Calculated properties

Ag2OSr4 (I4/mmm) | DFT-r2SCAN | small-sphere absorption in water over the 400–700 nm range 45 μm²/μm³ | small-sphere absorption in water over the 700–1350 nm range 8.6 μm²/μm³
DyGe2Rh2 (I4/mmm) | DFT-r2SCAN | small-sphere absorption in water over the 400–700 nm range 20 μm²/μm³ | small-sphere absorption in water over the 700–1350 nm range 5.4 μm²/μm³
Ru2Si2Sm (I4/mmm) | DFT-r2SCAN | small-sphere absorption in water over the 400–700 nm range 18 μm²/μm³ | small-sphere absorption in water over the 700–1350 nm range 8.4 μm²/μm³
SrZn2GaSi (Imm2) | DFT-r2SCAN | small-sphere absorption in water over the 400–700 nm range 9.7 μm²/μm³ | small-sphere absorption in water over the 700–1350 nm range 7.2 μm²/μm³
Ag5Ge (Cmmm) | DFT-r2SCAN | small-sphere absorption in water over the 400–700 nm range 22 μm²/μm³ | small-sphere absorption in water over the 700–1350 nm range 3.1 μm²/μm³
Ca3Pt2Sn4 (C2/m) | DFT-r2SCAN | small-sphere absorption in water over the 400–700 nm range 16 μm²/μm³ | small-sphere absorption in water over the 700–1350 nm range 6.2 μm²/μm³
AuHf4Si4 (C2/m) | DFT-r2SCAN | small-sphere absorption in water over the 400–700 nm range 13 μm²/μm³ | small-sphere absorption in water over the 700–1350 nm range 4.7 μm²/μm³
Ag2Al7LaY2 (R-3m) | DFT-r2SCAN | small-sphere absorption in water over the 400–700 nm range 13 μm²/μm³ | small-sphere absorption in water over the 700–1350 nm range 4.0 μm²/μm³
Ba2IrO6Sc (Fm-3m) | DFT-r2SCAN | small-sphere absorption in water over the 400–700 nm range 10 μm²/μm³ | small-sphere absorption in water over the 700–1350 nm range 1.3 μm²/μm³
Ca3Cu3Si (C2/m) | DFT-r2SCAN | small-sphere absorption in water over the 400–700 nm range 32 μm²/μm³ | small-sphere absorption in water over the 700–1350 nm range 6.0 μm²/μm³
FeGa3Ta2 (P6_3/mmc) | DFT-r2SCAN | small-sphere absorption in water over the 400–700 nm range 12 μm²/μm³ | small-sphere absorption in water over the 700–1350 nm range 4.9 μm²/μm³
AgFe2Pt3 (P4/mmm) | DFT-r2SCAN | small-sphere absorption in water over the 400–700 nm range 13 μm²/μm³ | small-sphere absorption in water over the 700–1350 nm range 4.8 μm²/μm³
PtRh9Ru2 (P4/mmm) | DFT-r2SCAN | small-sphere absorption in water over the 400–700 nm range 6.1 μm²/μm³ | small-sphere absorption in water over the 700–1350 nm range 1.4 μm²/μm³
PTe2Zr6 (P-62m) | DFT-r2SCAN | small-sphere absorption in water over the 400–700 nm range 15 μm²/μm³ | small-sphere absorption in water over the 700–1350 nm range 4.0 μm²/μm³
Ca3Sn5 (Cmcm) | DFT-r2SCAN | small-sphere absorption in water over the 400–700 nm range 15 μm²/μm³ | small-sphere absorption in water over the 700–1350 nm range 4.0 μm²/μm³
CuNbPdTi (P4mm) | DFT-r2SCAN | small-sphere absorption in water over the 400–700 nm range 12 μm²/μm³ | small-sphere absorption in water over the 700–1350 nm range 3.3 μm²/μm³